| Crystal | Space group | Method | ΔH_mix relative to AlBNP (P-6m2) and GaBNP (P-6m2) [meV atom⁻¹] |
|---|---|---|---|
| Al2GaB3N3P3 | P-62m | PBEsol+D3(BJ) | -4.499 |